We ran rev-vdW-DF2 on an ordered monolayer of the thiol C10H5F17S (R-SH → RS* + ½ H2, R = 1H,1H,2H,2H-perfluorodecyl) on clean Cu(111) (3.04 molecules per nm², 1 per cell) (remark: not checked against measurements; without the metal adatoms that real thiolates bind) and found that its reaction energy per molecule (from the uncoated surface and the gas, negative if favourable) is -1.81 eV and its reaction energy per area (from the uncoated surface and the gas, negative if favourable) is -5.5 eV/nm².
We ran r2SCAN+rVV10 on rev-vdW-DF2 geometries on an ordered monolayer of the amine C10H6F17N (R-NH2 → RNH2*, R = 1H,1H,2H,2H-perfluorodecyl) on bare m-HfO2(-111) surface (3.44 molecules per nm², 3 per cell) (remark: not checked against measurements) and found that its reaction energy per molecule (from the uncoated surface and the gas, negative if favourable) is -2.12 eV.
We ran rev-vdW-DF2 on an ordered monolayer of the carboxylic acid C3H6O2 (R-COOH → RCOO* + ½ H2, R = ethyl) on clean W(110) (4.72 molecules per nm², 1 per cell) (remark: not checked against measurements) and found that its reaction energy per molecule (from the uncoated surface and the gas, negative if favourable) is -2.30 eV, its reaction energy per area (from the uncoated surface and the gas, negative if favourable) is -10.9 eV/nm² and its work function of the uncoated surface is 5.10 eV.
When an ordered monolayer of the sulfonic acid C4H10O3S (R-SO3H → RSO3* + H*, R = butyl, H* on a surface anion) on clean alpha-Al2O3 (0001) (2.56 molecules per nm², 1 per cell) is calculated with BEEF-vdW on rev-vdW-DF2 geometries (remark: not checked against measurements), the reaction energy per molecule (from the uncoated surface and the gas, negative if favourable) is -2.75 eV.
We ran rev-vdW-DF2 on an ordered monolayer of the phosphonic acid C18H39O3P (R-PO(OH)2 → RPO3* + H2, R = octadecyl) on clean Mo(110) (3.58 molecules per nm², 1 per cell) (remark: not checked against measurements) and found that its reaction energy per molecule (from the uncoated surface and the gas, negative if favourable) is -4.78 eV, its reaction energy per area (from the uncoated surface and the gas, negative if favourable) is -17.1 eV/nm² and its work function of the uncoated surface is 4.82 eV.
We ran BEEF-vdW on rev-vdW-DF2 geometries on an ordered monolayer of the sulfonic acid C4H10O3S (R-SO3H → RSO3* + ½ H2, R = butyl) on clean Ru(0001) (3.97 molecules per nm², 1 per cell) (remark: not checked against measurements) and found that its reaction energy per molecule (from the uncoated surface and the gas, negative if favourable) is -1.58 eV and its work function of the uncoated surface is 5.23 eV.
When an ordered monolayer of the alcohol C18H38O (R-OH → RO* + H*, R = octadecyl, H* on a surface anion) on anatase-type TiO2 with a clean exposed (101) plane (5.17 molecules per nm², 2 per cell) is calculated with rev-vdW-DF2 (remark: not checked against measurements; protons moved, so the layer isn't quite the equation's product), the reaction energy per molecule (from the uncoated surface and the gas, negative if favourable) is -2.43 eV and the reaction energy per area (from the uncoated surface and the gas, negative if favourable) is -12.5 eV/nm².